Simulation summary

compound & system & functional & remark & Bader charge of the reacting O atom at the transition state [e] & Bader charge of the reacting H atom at the transition state [e] & Bader charge of the reacting In atom at the transition state [e] & Bader charge of the reacting C atom at the transition state [e] \\
\hline
α-cristobalite SiO2(101) with 4.9 single silanols per nm² & reaction Si-O-H* + InMe3 → Si-O-InMe2* + CH4 (next cycle's ligand exchange; following O-H* + SiCl4 → O-SiCl3* + HCl and then O-SiCl3* + H2O → O-SiCl2(OH)* + HCl and then O-SiCl2(OH)* + H2O → O-SiCl(OH)2* + HCl and then O-SiCl(OH)2* + H2O → O-Si(OH)3* + HCl; the grafted Si is bonded to one O of the surface), 1.63 nm² cell & r2SCAN+rVV10 & charges from the smooth valence density & -1.49 & 0.54 & 1.34 & -0.45 \\